Computed values

Compound, Space group, Functional, Binding energy of the lowest direct exciton [eV]
CsNO3, Pmmn, HSE06+BSE, 4.106